According to r²SCAN+rVV10, 2H-TaS2 in P63/mmc has a density of states within about 0.4 eV of the Fermi level of 0.616 states/eV per atom.

According to optB86b-vdW, a neutral Zr vacancy in Cr3Zr2Si in P63/mmc (36-site supercell) has a density of states within about 0.4 eV of the Fermi level of 0.937 states/eV per atom.

At the HSE06 level, a neutral Sn vacancy (5-fold site) in La2Ir4AlSn3 in P-4m2 (30-atom cell) shows a density of states within about 0.4 eV of the Fermi level of 0.531 states/eV per atom.

At the HSE06 level, Al substituting for Ge (site 3 of 3) in Rh4Ge3Si in Pm (1 in 12) shows a density of states within about 0.4 eV of the Fermi level of 0.271 states/eV per atom.

At the LDA level, a neutral Ru vacancy (site 1 of 2) in Ru2BiScO6 in R3 (30-site supercell) (remark: doubtful: the average over energy may be far from the value at the Fermi level itself, and can even change the other way) shows a density of states within about 0.4 eV of the Fermi level of 0.658 states/eV per atom.

According to HSE06, Sn4Si4CGe7 in Pm has a density of states within about 0.4 eV of the Fermi level of 0.030 states/eV per atom.

At the r²SCAN+SOC level, Zn substituting for Ge (4-fold site) in SnPd4Ca2Ge3 in C222 (substitution level 1/9) shows a density of states within about 0.4 eV of the Fermi level of 0.454 states/eV per atom.

According to HSE12s, GaCuAg in P-6m2 has a density of states within about 0.4 eV of the Fermi level of 0.253 states/eV per atom.

At the PBEsol+SOC level, Ta4AlC3 in P63/mmc shows a density of states within about 0.4 eV of the Fermi level of 0.299 states/eV per atom.

At the optB88-vdW level, Pt substituting for Au in Ca4AuGa3 in Pmm2 (1 in 4) shows a density of states within about 0.4 eV of the Fermi level of 0.672 states/eV per atom.

At the r²SCAN+SOC level, Nb substituting for vanadium in Mo4V in R-3m (substitution level 1/7) shows a density of states within about 0.4 eV of the Fermi level of 0.522 states/eV per atom.

At the SOGGA11 level, Cl substituting for S in Y2SiS in I41/amd (25% Cl substitution) shows a density of states within about 0.4 eV of the Fermi level of 0.200 states/eV per atom.